DFT results

| compound | space group | method | result |
|---|---|---|---|
| KSn$_{2}$Br$_{5}$ (211) | I4/mcm, #140 | r2SCAN+rVV10 | surface energy 0.26 J/m² |
| Ag$_{2}$CdO$_{4}$ | I4$_{1}$/amd, #141 | DFT-r2SCAN | density 6.47 g/cm³; energy above competing phases 117 meV/atom; cohesive energy 2.95 eV/atom |